DFT results

Calculations on lead incorporated on the iridium sublattice (Pb_Ir) in Hf2ZrIrN (Cmcm) (1-in-6 replacement) with AM05 yield a density of states within about 0.4 eV of the Fermi level of 0.573 states/eV per atom.

With DFT-r2SCAN, we obtain for zirconium incorporated on the tin sublattice (Zr_Sn) in Ti3Sn (Pm-3m) (1-in-8 replacement) a substitution energy of 1.57 eV.

With DFT-HSE06, we obtain for ZnAl2SiN4 (I-42m) a theoretical band gap of 4.54 eV.

Calculations on a (100)-oriented BaCuSeF surface (P4/nmm) (film 8.3 angstroms in thickness) with vdW-DF2 yield an electron affinity of 2.62 eV.

With rVV10, we obtain for iron incorporated on the tantalum sublattice (Fe_Ta) (next to 5 Se and 1 Te) in Ta2W2Se7Te (Pm) (1-in-4 replacement) (remark: doubtful) a net spin moment of the cell of 0.542 μB.

Calculations on a (001)-oriented BaZnSe2 surface (Pnma) (film 7.6 angstroms in thickness) with DFT-r2SCAN yield an ionization energy of 4.92 eV.

Calculations on the (001) surface of Hf2Sn (I4/mmm) (4.8 Å film) with rev-vdW-DF2 yield a density of states within about 0.2 eV of the Fermi level of 1.462 states/eV per atom.

Calculations on Mg5YAg6 (P2/m) with DFT (LDA) (remark: doubtful: it includes the strain energy of another functional's geometry) yield a formation energy of -0.25 eV/atom.

Calculations on BaPdO3 (C2/m) with HISS yield a theoretical smallest direct gap of 4.327 eV.

With PET-OMat-S (machine-learned potential), we obtain for PdSnSe2 (R-3m) a lowest optical phonon at the zone centre (negative if imaginary) of 77.21 cm⁻¹.

With DFT-r2SCAN, we obtain for YCoRhB2C (I-4m2) an energy of mixing from YRh2B2C and YCo2B2C in the I4/mmm structure of 4.103 meV/atom.

With DFT-PBEsol, we obtain for a (11-20)-oriented TaWN2 surface (P3m1) (film 6.0 angstroms in thickness) (remark: doubtful: the cells may differ in a second way, such as a distortion that only some of them made, so their differences needn't come from the stated change) a density of states within about 0.2 eV of the Fermi level of 0.439 states/eV per atom.

Calculations on a sheet of TlCrO2Cl2 (Pmm2) (1 layer) with r2SCAN+rVV10 yield a mean distance to the nearest neighbour of 2.200 Å, a height between the outermost atoms of 5.609 Å, a lattice constant a of 3.387 Å and a lattice constant b of 3.959 Å.

With DFT-r2SCAN, we obtain for Li2MnBr2Cl2 (Pmm2) a lattice constant a of 3.765 Å, a lattice constant b of 10.75 Å, a lattice constant c of 7.548 Å, a density of 3.256 g/cm³, a mean distance to the nearest neighbour of 2.594 Å and a mean distance from Li to its 6 nearest neighbours of 2.676 Å.

Calculations on a (110)-oriented LaYAgZn surface (F-43m) (film 12.9 angstroms in thickness) with MACE-MPA-0 (machine-learned potential) yield a surface energy of 0.80 J/m2.

Calculations on the (001) surface of Ba2In2O5 (C2/m) (11.9 Å film) with HISS yield an electron affinity of 2.90 eV.